Computed values

At the r2SCAN+rVV10 level, the band of the antisymmetric deformation of CH3 bonded to C (2 modes per cell) at the reacting site after the step O-H* + SiMe3(OEt) → O-SiMe2(OEt)* + CH4 on OH-terminated amorphous SiO2 (4.1 OH nm⁻²) (1.5 nm² cell) (remark: such values missed their lab check in r2SCAN+rVV10; one small patch, and a learned potential made the glass; the product may have lower forms) shows a min. harmonic freq. in the band of 1466 cm⁻¹ and a highest harmonic frequency in the band of 1476 cm⁻¹.